Calculated properties

Calculations on rhombohedral La3MnPt8 (R3m) with r2SCAN yield a formation energy per atom of -1.0 eV atom⁻¹.

Calculations on monoclinic Cu2FeBr6 (C2/c) with r2SCAN+U+rVV10 yield a formation energy per atom of -0.5 eV atom⁻¹.

Calculations on trigonal RaPdPoO6 (P312) with r2SCAN yield a formation energy per atom of -1.3 eV atom⁻¹.

With r2SCAN+rVV10, we obtain for tetragonal La4Ag5Sb7 (I-42m) a formation energy per atom of -0.8 eV atom⁻¹.